Simulation summary

crystal  space group  case  functional  remark  result
beta-Si3N4  P63/m  Si-Mg pair (Si_N–Mg_Si), N site with 3 Si ligands, mean bond length 1.74 Å, net spin moment 1 μB when the charge is +2 and 0 μB when it is +1, metastable geometry at charge +1  HSE06 hybrid DFT  it has rearranged away from the named sites; a lower electronic state was found; such energies were too low in their lab check  vertical photoluminescence energy for electron capture at charge +2 1.72 eV; vertical photoionisation energy for electron release from charge state +1 3.59 eV; photon energy of vertical emission on hole capture at charge +1, if radiative 2.18 eV; vertical valence-band-to-defect transition energy, initial charge +2 4.05 eV
monoclinic ZrO2  -  O self-interstitial (O_i), total magnetic moment 0 μB for q = 0 and 1 μB for q = -1  DD-r2SCAN  a lower electronic state was found; one charge is never the lowest (negative U); the host also self-traps holes; such values missed their lab check  photon energy of vertical emission on hole capture at charge -1, if radiative 0.17 eV
wurtzite AlN  -  substitutional Ta impurity at the Al site (Ta_Al), total magnetic moment 1 μB for q = +1 and 2 μB for q = 0  DD-r2SCAN  such values missed their lab check  vertical photoluminescence energy for electron capture at charge +1 1.34 eV; vertical photoionisation energy for electron release from charge state 0 2.97 eV; photon energy of vertical emission on hole capture at charge 0, if radiative 3.68 eV; vertical valence-band-to-defect transition energy, initial charge +1 5.31 eV
α-Ge  -  Sn-S pair (Sn_Ge–S_Ge), total magnetic moment 1 μB for q = +1 and 0 μB for q = 0  DD-r2SCAN  it has rearranged away from the named sites; such values missed their lab check  vertical photoluminescence energy for electron capture at charge +1 0.19 eV; vertical valence-band-to-defect transition energy, initial charge +1 0.51 eV
ordered Hf0.5Zr0.5O2  Pc  H-C pair (H_i–C_O), on the O sublattice with 1 Hf and 2 Zr neighbours, average bond length 2.11 Å, total magnetization 0 μB for q = +3 and 1 μB for q = +2, in a metastable structure at q = +2  DD-r2SCAN  it has rearranged away from the named sites; one charge is never the lowest (negative U); such values missed their lab check  vertical photoluminescence energy for electron capture at charge +3 0.52 eV; vertical photoionisation energy for electron release from charge state +2 5.69 eV
bixbyite Sc2O3  -  interstitial H atom (H_i), total magnetic moment 1 μB for q = 0 and 0 μB for q = -1  HISS  one charge is never the lowest (negative U); such values missed their lab check  vertical photoluminescence energy for electron capture at charge 0 2.07 eV; vertical photoionisation energy for electron release from charge state -1 5.56 eV; photon energy of vertical emission on hole capture at charge -1, if radiative 1.09 eV; vertical valence-band-to-defect transition energy, initial charge 0 4.58 eV
sapphire (Al2O3)  -  substitutional As impurity at the Al site (As_Al), total magnetic moment 1 μB for q = -1 and 0 μB for q = -2  DD-r2SCAN  such values missed their lab check  vertical photoluminescence energy for electron capture at charge -1 1.12 eV; vertical photoionisation energy for electron release from charge state -2 4.49 eV; photon energy of vertical emission on hole capture at charge -2, if radiative 5.66 eV; vertical valence-band-to-defect transition energy, initial charge -1 9.03 eV
4H-SiC  -  Si-Mg pair (Si_C–Mg_Si), Si at the h site, C at the k site, total moment 2 μB for q = +2 and 1 μB for q = +1, metastable geometry for q = +2  DD-r2SCAN  it has rearranged away from the named sites; one charge is never the lowest (negative U); such values missed their lab check  vertical photoluminescence energy for electron capture at charge +2 1.81 eV; vertical photoionisation energy for electron release from charge state +1 3.18 eV; photon energy of vertical emission on hole capture at charge +1, if radiative 0.32 eV; vertical valence-band-to-defect transition energy, initial charge +2 1.69 eV
beta-Ga2O3  C2/m  Co on Ga's site, on the Ga site with 6 O neighbours at a mean 2.00 Å, net spin 0 μB at charge 0 and 1 μB at charge -1, in a metastable form at charge -1  HISS  the spin is unsure; a lower electronic state was found; such values missed their lab check  vertical photoluminescence energy for electron capture at charge 0 0.32 eV; vertical photoionisation energy for electron release from charge state -1 3.36 eV
cubic GaAs  -  H-vacancy pair (H_i–v_Ga), total magnetic moment 2 μB for q = 0 and 1 μB for q = -1  HISS  the spin is unsure; such values missed their lab check  vertical photoluminescence energy for electron capture at charge 0 1.02 eV; vertical photoionisation energy for electron release from charge state -1 1.61 eV; photon energy of vertical emission on hole capture at charge -1, if radiative 0.11 eV; vertical valence-band-to-defect transition energy, initial charge 0 0.70 eV
wurtzite GaN  P63mc  vacancy-S pair (v_N–S_N), total magnetic moment 0 μB for q = +2 and 1 μB for q = +1  HISS  the pair isn't bound at some charges; such values missed their lab check  vertical photoluminescence energy for electron capture at charge +2 0.37 eV; vertical photoionisation energy for electron release from charge state +1 2.03 eV; photon energy of vertical emission on hole capture at charge +1, if radiative 2.03 eV; vertical valence-band-to-defect transition energy, initial charge +2 3.69 eV
rhombohedral LaAlO3  R-3c  substitutional Mg impurity at the Al site (Mg_Al), total magnetic moment 1 μB for q = 0 and 0 μB for q = -1  HISS  such values missed their lab check  vertical photoluminescence energy for electron capture at charge 0 3.96 eV; vertical valence-band-to-defect transition energy, initial charge 0 2.20 eV
diamond (C)  -  vacancy-O pair (v_C–O_C), total magnetic moment 2 μB for q = 0 and 3 μB for q = -1  r2SCAN meta-GGA  a lower electronic state was found; the spin is unsure; such energies were too low in their lab check  vertical photoluminescence energy for electron capture at charge 0 0.81 eV; vertical photoionisation energy for electron release from charge state -1 2.43 eV; photon energy of vertical emission on hole capture at charge -1, if radiative 1.92 eV; vertical valence-band-to-defect transition energy, initial charge 0 3.55 eV
α-quartz SiO2  P3221  H-Zr pair (H_i–Zr_Si), spin state with total moment 1 μB for defect charge 0 and 0 μB for defect charge -1, metastable form of the defect at charge 0  r2SCAN meta-GGA  one charge is never the lowest (negative U); such energies were too low in their lab check  vertical photoluminescence energy for electron capture at charge 0 0.62 eV; vertical photoionisation energy for electron release from charge state -1 5.39 eV; photon energy of vertical emission on hole capture at charge -1, if radiative 1.22 eV; vertical valence-band-to-defect transition energy, initial charge 0 5.99 eV
zinc-blende InP  F-43m  Bi on In's site, net spin 0 μB at charge +2 and 1 μB at charge +1  DD-r2SCAN  such values missed their lab check  vertical photoluminescence energy for electron capture at charge +2 1.02 eV; vertical photoionisation energy for electron release from charge state +1 1.41 eV; photon energy of vertical emission on hole capture at charge +1, if radiative 0.07 eV; vertical valence-band-to-defect transition energy, initial charge +2 0.46 eV
Si-I  -  Si-As pair (Si_i–As_Si), total magnetic moment 0 μB for q = +3 and 1 μB for q = +2  HISS  one charge is never the lowest (negative U); the pair isn't bound at some charges; such values missed their lab check  vertical photoluminescence energy for electron capture at charge +3 0.75 eV; vertical valence-band-to-defect transition energy, initial charge +3 0.66 eV
wurtzite ZnO  P63mc  C on O's site, net spin 3 μB at charge +1 and 2 μB at charge 0  DD-r2SCAN  one charge is never the lowest (negative U); such values missed their lab check  vertical photoluminescence energy for electron capture at charge +1 0.59 eV; vertical photoionisation energy for electron release from charge state 0 2.36 eV; photon energy of vertical emission on hole capture at charge 0, if radiative 0.99 eV; vertical valence-band-to-defect transition energy, initial charge +1 2.76 eV
rutile SnO2  P42/mnm  N on O's site, net spin 2 μB at charge +1 and 1 μB at charge 0  HISS  one charge is never the lowest (negative U); such values missed their lab check  vertical photoluminescence energy for electron capture at charge +1 1.47 eV; vertical valence-band-to-defect transition energy, initial charge +1 2.58 eV
fluorite CaF2  -  substitutional O impurity at the F site (O_F), total magnetic moment 1 μB for q = 0 and 0 μB for q = -1  HSE06 hybrid DFT  such energies were too low in their lab check  vertical photoluminescence energy for electron capture at charge 0 3.21 eV; vertical valence-band-to-defect transition energy, initial charge 0 6.24 eV
c-BN  -  substitutional Cr impurity at the B site (Cr_B), total magnetic moment 3 μB for q = 0 and 4 μB for q = -1  DD-r2SCAN  such values missed their lab check  vertical photoluminescence energy for electron capture at charge 0 1.37 eV; vertical photoionisation energy for electron release from charge state -1 2.57 eV; photon energy of vertical emission on hole capture at charge -1, if radiative 4.11 eV; vertical valence-band-to-defect transition energy, initial charge 0 5.31 eV
InGaZnO4  P2/m  W-Hf pair (W_In–Hf_In), with cation order, pair on In (6×O, ⟨d⟩ = 2.19 Å) and In (6×O, ⟨d⟩ = 2.19 Å), m = 1 μB (q = +3), 2 μB (q = +2), metastable structure for q = +3  DD-r2SCAN  the pair isn't bound at some charges; such values missed their lab check  vertical photoluminescence energy for electron capture at charge +3 0.37 eV; vertical photoionisation energy for electron release from charge state +2 2.36 eV; photon energy of vertical emission on hole capture at charge +2, if radiative 1.72 eV; vertical valence-band-to-defect transition energy, initial charge +3 3.71 eV
monoclinic HfO2  P21/c  Ti on Hf's site next to interstitial H, net spin 0 μB at charge -1 and 1 μB at charge -2, in a metastable form at charge -2  r2SCAN meta-GGA  one charge is never the lowest (negative U); the pair isn't bound at some charges; the host also self-traps holes; such energies were too low in their lab check  photon energy of vertical emission on hole capture at charge -2, if radiative 2.88 eV
zinc blende ZnS  -  substitutional Ge impurity at the Zn site (Ge_Zn), total magnetic moment 0 μB for q = +2 and 1 μB for q = +1  HSE06 hybrid DFT  such energies were too low in their lab check  vertical photoluminescence energy for electron capture at charge +2 0.89 eV; vertical photoionisation energy for electron release from charge state +1 2.52 eV; photon energy of vertical emission on hole capture at charge +1, if radiative 0.86 eV; vertical valence-band-to-defect transition energy, initial charge +2 2.49 eV
Si2N2O  Cmc21  substitutional Ni impurity at the Si site (Ni_Si), total magnetic moment 5 μB for q = +1 and 4 μB for q = 0  HSE06 hybrid DFT  the spin is unsure; such energies were too low in their lab check  vertical photoluminescence energy for electron capture at charge +1 5.40 eV; vertical valence-band-to-defect transition energy, initial charge +1 1.20 eV